- rearranged form of bare β-Si3N4(0001), one impact of a neutral 15 eV Ar atom, incident along the normal, aimed at a point 0.1 Å from the highest Si atom, on a line that passes 0.10 Å from Si 0.6 Å below the top and 1.66 Å from N at the top, slab at 0 K, depths below the host's highest atom, negative above it: r²SCAN molecular dynamics (remark: one trajectory, not a mean) substrate kinetic energy Ek at 68 fs 3.78 eV, substrate kinetic energy Ek at 87.8 fs 3.82 eV, substrate kinetic energy Ek at 106.7 fs 5.95 eV, substrate kinetic energy Ek at 125.1 fs 5.48 eV, substrate kinetic energy Ek at 167.2 fs 3.64 eV
- H-terminated Si(100)-(2×1) (one H per dimer atom), one impact of a neutral 50 eV Ar atom, incident at 55° from the normal, on a line that passes 1.07 Å from H 1.4 Å above the top and 1.85 Å from Si at the top, slab at 0 K, depths below the host's highest atom, negative above it: r²SCAN molecular dynamics (remark: one trajectory, not a mean) substrate kinetic energy Ek at 184.9 fs 14.90 eV, substrate kinetic energy Ek at 225.1 fs 10.71 eV, substrate kinetic energy Ek at 346.2 fs 9.32 eV